Calculated properties

PBEsol + SOC predicts that Ca2Pt3ZnSi4 (space group #115) has a total e–ph coupling constant of 0.53, a proportion of the total e-ph coupling strength λ carried by the three lowest-lying branches of 32 %, a superconducting transition temperature of 1.2 K, a superconducting critical temperature T_c (anisotropic calculation) of 1.2 K, a McMillan T_c of 1.5 K and a superconducting transition temperature from the Allen–Dynes formula of 1.5 K. DFT (r2SCAN) predicts that CsAcMo2O8 (space group P-3m1) has an ω_max of 967 cm^-1, a frequency of the uppermost LO branch as q → 0 of 967 cm^-1, a phonon band center of 325 cm^-1, a Debye temperature from the mean lattice vibrational frequency of 623 K, a maximum phonon gap width Δω_max of 418 cm^-1 and a ZPVE of 60.4 meV atom⁻¹.